Task: estimate the PBEsol result for monolayer SnSe in the SnS structure (biaxially strained by -2%, initialized in a polar state and then relaxed) (remark: not checked against measurements; it has no polar well).
Answer: armchair-direction cell parameter 4.152 angstrom, lattice parameter in the zigzag direction 4.152 angstrom, vertical centre-to-centre distance between the highest and lowest atoms 2.74 angstrom, ferroelectric displacement of the metal atoms in the armchair direction -0.001 angstrom, armchair-direction 2D stress (positive in tension) -1.90 N/m and zigzag component of the 2D stress (tension taken as positive) -1.90 N/m

Task: estimate the transition-state theory on r2SCAN+rVV10 result for the reaction [C2H5O]* + MoOCl4 → Cl* + [C2H5O]MoOCl3 at a full inhibitor layer of ethanol (bound by EtOH + OH* → C2H5O* + H2O; 3.4 per nm²), less one molecule per cell, on amorphous SiO2 with 4.1 OH per nm² (1.45 nm² cell, gas at 10 Pa) (remark: not checked against measurements; one patch of a glass that a learned potential made; the slab has a lower form; with estimated vibrations).
Answer: log10(ν / s⁻¹) of the reaction out of the adsorbed state at 400 °C 13.2 and log10 of the surface reaction rate constant relative to the adsorbed state, k in s⁻¹, T = 400 °C 2.6

Q: What does r2SCAN+rVV10 give for Yb-doped polar orthorhombic Hf0.5Zr0.5O2 (Pca2₁) with Yb on 12.5% of cation sites and charge-compensating vacancies on 3.12% of O sites (cell and ions relaxed to zero stress, single Hf14Zr14Yb4O62 SQS cell, single-domain state, 1 along the long axis, 3 along P measured from the fluorite phase) (remark: not checked against measurements)?
A: The piezoelectric strain coefficient d31 is 2.6 pm/V, the piezoelectric strain coefficient d32 is -3.5 pm/V, the piezoelectric strain coefficient d15 is 3.8 pm/V and the piezoelectric strain coefficient d24 is 10.4 pm/V.

Q: What does PBEsol ΔSCF on r2SCAN+rVV10 geometries give for a C atom (bonded to H, N and C; one of 2 alike) of intact adsorbed pyridine on half-monolayer (2×1) phase of O in triply coordinated sites on Mo(110) (surface coverage 0.89 nm⁻²) (remark: its lab check passed, but had no case like this)?
A: The C 1s binding energy (referenced to the Fermi level, calibrated to one measured line) is 285.11 eV.

Task: estimate the r2SCAN+rVV10 result for a free-standing (100) film of 6 cation layers cut from cubic (Fm-3m) ZrO2 (bare, held to its symmetry) (remark: not checked against measurements; keeps its phase only while its symmetry is held).
Answer: avg. bond length (cation layer no. 1 from the surface, top/bottom avg.) 2.062 angstrom, avg. bond length (cation layer no. 2 from the surface, top/bottom avg.) 2.193 angstrom and avg. bond length (cation layer no. 3 from the surface, top/bottom avg.) 2.195 angstrom

Q: What does PBE0-D3(BJ)//ωB97X-D3(BJ) give for the gas-phase dissociative electron attachment e⁻ + IrCp(CO)(py) → IrCp(CO)⁻ + pyridine (py: pyridine) (remark: not checked against measurements)?
A: The thermodynamic threshold energy at 0 K is 0.29 eV.

Q: What does HSE06 on r2SCAN+rVV10 geometries give for Sb-doped polar orthorhombic Hf0.5Zr0.5O2 (Pca2₁) with Sb on 18.8% of cation sites and charge-compensating vacancies on 4.69% of O sites (zero external stress, single Hf13Zr13Sb6O61 SQS cell, concerted ferroelectric switching via tetragonal geometry) (remark: not checked against measurements; the tetragonal structure is distorted; the reversed state isn't stable)?
A: The barrier to reach the tetragonal phase is 45.5 meV per formula unit.

Q: What does PBEsol on rescaled r2SCAN geometries give for (111) cleavage with Cd replacing Al atoms at the fracture plane in Al (space group Fm-3m, #225) (3.63 Cd atoms/nm² (1 per 4 primitive surface cells), charge-neutral supercell, cleaved between atomic layers 2.30 Å apart) (remark: not checked against measurements)?
A: The energy per unit cross-sectional area to cleave into two relaxed surfaces is 1.649 J/m².

Q: What does RPBE give for a •Si≡O_3 centre near the Si(001)/SiO2 interface (model 2) (2.6 Å into the amorphous SiO2 from interface 1, total charge 0, reaction: Si• + NH3 → Si-NH2 + H) (remark: one path at one site in one model; the released atom ends up bonded, not free; an end point may not be fully relaxed; a higher saddle may be missing; more than one step, with one saddle converged; not checked against measurements)?
A: The forward activation energy is 0.72 eV.

Task: estimate the transition-state theory on rev-vdW-DF2//r2SCAN+rVV10 (no better than guessing on published processes) result for the initial uptake of tricarbonyl(trimethylenemethane)ruthenium after the inhibitor acetic acid (100 Pa; a full layer wherever it stays) on clean Ru(0001) vs. amorphous SiO2 with 4.1 OH/nm² (10 Pa precursor partial pressure) (remark: this method missed its lab check on sticking probabilities; first steps on ideal surfaces, not a film's selectivity; one patch of a glass that a learned potential made; the limits are for a further step that takes 1 s or no time; the reference surface relaxed to a lower form; the slab has a lower form; this approach missed its lab check on selectivity; uptake on Ru(0001) is rough; uptake on SiO2 may be too high).
Answer: minimum log10 ratio of the uptake rate on Ru(0001) to that on SiO2 at 150 °C -9.2 and upper estimate of log10 of the uptake rate on Ru(0001) relative to SiO2 at 150 °C -7.9

Q: What does r2SCAN+rVV10 give for acetylacetone (enol) adsorbed on TiN(111), with a full layer of NH in the places of the next N (1.08 intact molecules per nm²) (remark: an idealized termination)?
A: The deformation energy of the surface is 0.05 eV, the energy cost of distorting the adsorbate from its free geometry to its adsorbed geometry is 0.01 eV, the ΔE_int of the deformed adsorbate and slab is -0.67 eV and the ΔE_c,nl on adsorption (nonlocal dispersion term) is -0.43 eV.

Task: estimate the r2SCAN+rVV10//rev-vdW-DF2 result for the surface reaction Al(CH2CHCH2)I2_ads → AlI2_ads + CH2CHCH2_ads at the Al/Rh-terminated (110) surface of RhAl (remark: this method puts whole depositions too far uphill; a pose with a barely broken bond is lower).
Answer: reaction energy with each species adsorbed separately 0.21 eV